First-principles data

With rVV10, we obtain for TiSTe (P-3m1) (remark: without LO-TO splitting) a highest optical phonon frequency at Γ of 332 cm^-1.